Calculated properties

DFT-r2SCAN gives the rubidium potassium calcium hydride RbKCaH4 in I4mm (+1.8% shear strain between [001] and [100]) (remark: without LO-TO splitting) a highest zone-center phonon of 1211 cm-1.

DFT-PBEsol gives the zinc molybdenum oxide Zn3MoO6 in R3 (-2% biaxial strain in the (0001) plane) (remark: without LO-TO splitting) a highest zone-center phonon of 788 cm-1.